Computed values

rev-vdW-DF2 run on reaction Ni(cyclo[CCHCHCHCH])* → Ni* + cyclo[CCHCHCHCH]* on Ni/Si-terminated NiSi(111) (remark: the saddle is mainly another motion than the bond's breaking) finished: Ni-C bond length in the transition state (breaking bond) = 2.08 Å, rigid-slab imaginary frequency at the first-order saddle point, given as a positive number = 33 cm^-1, net atomic Bader charges summed over the adsorbate in the transition state = -1.09 e, change in forward activation energy on including zero-point energy = -0.07 eV